CaAgGe (Pnma, No. 62) by r2SCAN meta-GGA → G 35 GPa, E 90 GPa
Li2InBS3 (Pnma, No. 62) by r²SCAN+rVV10 → G 16 GPa, E 43 GPa
CsAsSeS5 (P1, No. 1) by r²SCAN+rVV10 → G 5 GPa, E 13 GPa
Sr3IrO6 (R-3) by r²SCAN+rVV10 → G 33 GPa, E 90 GPa
V2W3Hg (P4/nmm, No. 129) by r2SCAN meta-GGA → G 66 GPa, E 176 GPa
Zr2Ti3N6 (P-1, No. 2) by r2SCAN meta-GGA → G 154 GPa, E 379 GPa
Tb6Zr6N11 (C2/m, No. 12) by r2SCAN meta-GGA → G 131 GPa, E 321 GPa
K4Mg2SiAs4 (I-42m, No. 121) by r²SCAN+rVV10 → G 15 GPa, E 38 GPa
HfCu4Si2 (P42/mnm) by r2SCAN meta-GGA → G 71 GPa, E 186 GPa
Mn2Si (Cmcm, No. 63) by r2SCAN meta-GGA → G 79 GPa, E 197 GPa
Ga2Te3 (digallium tritelluride) (I-42d, No. 122) by r²SCAN+rVV10 → G 21 GPa, E 53 GPa
Hg3Ge23 (Pm-3n, No. 223) by r2SCAN meta-GGA → G 47 GPa, E 113 GPa